Computed values

1. C (Fd-3m, #227), Zr<sub>C</sub>, charge +1, spin 1/2, about Cs symmetry, nucleus: Zr with 12 C at 1.90 to 2.65 Å, part of the defect, 1.9 Å from the atom with the most spin: HSE C<sub>Q</sub>(⁹¹Zr) 33.4 MHz, η<sub>Q</sub> 0.45, spin density integrated over the atom's Voronoi cell 0.164 electrons, s-orbital spin population in the atom's PAW sphere 0.009 electrons, p-orbital spin population in the atom's PAW sphere 0.017 electrons, d contribution to the site's PAW-sphere spin magnetisation 0.148 electrons
2. monoclinic ZrO<sub>2</sub>, Ta<sub>Zr</sub>–Ge<sub>Zr</sub> center, charge 0, spin 1/2, about C1 symmetry, nucleus: Zr with 7 O at 2.05 to 2.28 Å, 3.65 Å from the atom with the most spin: DD-PBE0 on HSE06 geometries (remark: not checked against measurements; this charge is never the stable one) C<sub>Q</sub>(⁹¹Zr) -20.3 MHz
3. HfZrO4 (Pc), La on Hf's site next to Sc on Hf's site, polar orthorhombic phase, Hf and Zr in alternate (001) planes, charge -1, spin 1/2, about C1 symmetry, nucleus: Zr with 7 O at 2.02 to 2.29 Å, 2.09 Å from the atom with the most spin: HSE (remark: this charge is never the stable one) C<sub>Q</sub>(⁹¹Zr) -14.1 MHz, η<sub>Q</sub> 0.59, spin density integrated over the atom's Voronoi cell -0.014 electrons, s-orbital spin population in the atom's PAW sphere -0.003 electrons, p-orbital spin population in the atom's PAW sphere -0.001 electrons, d contribution to the site's PAW-sphere spin magnetisation -0.011 electrons
4. ZrSiO4 (I41/amd), N on O's site next to P on Si's site, charge +1, spin 1/2, about Cs symmetry, nucleus: Zr with 7 O at 2.12 to 2.42 Å and 1 N at 2.33 Å, 2.33 Å from the atom with the most spin: DD-PBE0 on HSE06 geometries C<sub>Q</sub>(⁹¹Zr) -32.4 MHz, spin density integrated over the atom's Voronoi cell -0.012 electrons
5. hexagonal La2O3 (P-3m1), Zr on La's site next to interstitial O, charge +2, spin 1/2, about C1 symmetry, nucleus: Zr with 6 O at 2.05 to 2.33 Å, part of the defect, 2.33 Å from the atom with the most spin: HSE C<sub>Q</sub>(⁹¹Zr) -55.8 MHz, η<sub>Q</sub> 0.35, spin density integrated over the atom's Voronoi cell -0.010 electrons, s-orbital spin population in the atom's PAW sphere -0.002 electrons, d contribution to the site's PAW-sphere spin magnetisation -0.006 electrons
6. ferroelectric orthorhombic HfO<sub>2</sub>, Zr<sub>Hf</sub>–Ta<sub>Hf</sub> center, charge 0, spin 1/2, about C1 symmetry, nucleus: Zr with 7 O at 2.04 to 2.28 Å, part of the defect, 3.77 Å from the atom with the most spin: r2SCAN on HSE06 geometries (remark: not checked against measurements; the electron may be partly the host's own) C<sub>Q</sub>(⁹¹Zr) 18.0 MHz
7. AlN, N<sub>i</sub>–Zr<sub>Al</sub> center, charge -1, spin 1/2, about C1 symmetry, nucleus: Zr with 5 N at 2.04 to 2.13 Å, part of the defect, 2.04 Å from the atom with the most spin: PBEsol on HSE06 geometries (remark: this charge is never the stable one) C<sub>Q</sub>(⁹¹Zr) -48.0 MHz, spin density integrated over the atom's Voronoi cell 0.003 electrons